Computed values

compound & symmetry & case & method & remark & surface formation energy [J/m^2] \\
\hline
Mg$_5$LaY$_2$ & I4/mmm & (100) surface, 5.3-Å-thick slab & DFT-HSE06 & doubtful: it includes the strain energy of another functional's geometry & 0.9 \\
ZrIr & Cmcm & (001) surface, 8.6-Å-thick slab & DFT-PBEsol & - & 2.2 \\
niobium diphosphide & C2/m & (010) surface, 6.5-Å-thick slab & DFT-HSE06 & doubtful: it includes the strain energy of another functional's geometry & 2.0 \\
Nb2WMo & F-43m & (110) surface, 9.0 Å film & DFT-PBEsol & - & 2.9 \\